Within Tsu-Esaki tunnelling with the PBEsol/HSE06 barrier and PBEsol band mass, MOS stack (gate TiN, dielectric 2.1 nm HfO$_2$, IL 0.5 nm SiO$_2$) with 2 N at the O plane, 4 Hf at the contact plane and 2 of the sites in the second plane unoccupied is found to have a log10(J$_G$) of -1.97 A/cm². Within Tsu-Esaki tunnelling with the PBEsol/HSE06 barrier and PBEsol band mass, WC on 2.4 nm HfO2 and 0.7 nm SiO2, cap plane with 1 Sc, oxygen plane with 3 N is found to have a log10(J$_G$) of -6.91 A/cm².